First-principles data

1. m-HfO2, Pd dopant on a Hf site, net spin 0 μB at charge 0 and 1 μB at charge -1: DD-r2SCAN (remark: the host also self-traps holes; such values missed their lab check) emission width at 0 K (hole capture at charge -1) 0.56 eV